{"formula": "Cu3Ag3RuCo", "sg": "P2/m, no. 10", "xc": "DFT-PBEsol", "DOS within ~0.4 eV of E_F [states/eV per atom]": 0.694, "near-E_F spin polarization [%]": -31.95, "maximum local spin moment [μ_B]": 1.625, "mixing energy relative to Co2Ag3Cu3 and Ru2Ag3Cu3 in the R-3m structure [meV atom⁻¹]": 4.577}
{"formula": "SrZn2Al6", "sg": "P4/mmm", "case": "K substituting for Sr, 1 in 4", "xc": "GAM", "DOS within ~0.4 eV of E_F [states/eV per atom]": 0.418}
{"formula": "SnInAg", "sg": "P2/m, no. 10", "xc": "DFT (r2SCAN)", "DOS within ~0.4 eV of E_F [states/eV per atom]": 0.348}
{"formula": "Sr2Pd3InGe4", "sg": "P-4m2", "case": "neutral O interstitial, 30-atom cell", "xc": "DFT-PBEsol", "DOS within ~0.4 eV of E_F [states/eV per atom]": 0.396}
{"formula": "In3Se2", "sg": "Fdd2, no. 43", "case": "neutral interstitial Se, periodic cell with 30 atoms", "xc": "DFT (r2SCAN)", "DOS within ~0.4 eV of E_F [states/eV per atom]": 0.207}
{"formula": "Sn2Rh", "sg": "I4/mcm, no. 140", "case": "Bi-on-Sn substitution, 1 of 16 replaced", "xc": "mBEEF", "DOS within ~0.4 eV of E_F [states/eV per atom]": 0.381}
{"formula": "BaMgPt2Ga2", "sg": "C2/m", "xc": "DFT (r2SCAN)", "DOS within ~0.4 eV of E_F [states/eV per atom]": 0.422}
{"formula": "MgZr6Sn", "sg": "P-6m2", "case": "In substituting for Sn, 1 in 6", "xc": "N12", "DOS within ~0.4 eV of E_F [states/eV per atom]": 0.993}